Computed values

| Compound | Symmetry | Case | Functional | Remark | Highest zone-center phonon [cm⁻¹] |
|---|---|---|---|---|---|
| ordered Rb₀.₅K₁.₅NaP | P3m1, no. 156 | using the RbK₃Na₂As₂ cell parameters | hybrid DFT (HSE06) | without LO-TO splitting | 173 |
| NiSnF6 | R-3 | at 10 GPa | MACE-MPA-0 (machine-learned potential) | without LO-TO splitting | 627 |
| Mo₃S₂SeTe₃ | Cm, no. 8 | P = 4 GPa | r2SCAN+D3(BJ) | without LO-TO splitting | 417 |
| Mg₄GeTe₃S₂ | Cm, no. 8 | - | DFT (r2SCAN) | without LO-TO splitting | 297 |